| Crystal | System | Method | Remark | Passivation reaction energy (negative if exothermic) exchanging atoms with graphite and H2 molecules (Fermi level at mid-gap of 4H-SiC) [eV] | Passivation energy E_pass (CH₄ in, 1/2 H₂ out, negative = exothermic) at midgap Fermi level of 4H-SiC [eV] |
|---|---|---|---|---|---|
| near-interface C dangling bond (Si3 backbonds) + CH₃, SiO₂ on polar 4H-SiC | 4H-SiC(000-1) C-face/SiO₂, interface no. 2, 0.9 Å on the semiconductor side | HISS | one site in one model; the site was built around H, so may be tight; a lower structure may be missing; its depth differs with its charge; not checked against measurements | -1.38 | 0.07 |